DFT results

Calculations on rhombohedral PbTi2NbO6 (space group R32, no. 155) with SevenNet-0 (machine-learned potential) (remark: without LO-TO splitting) yield a highest zone-center phonon frequency of 583 cm⁻¹.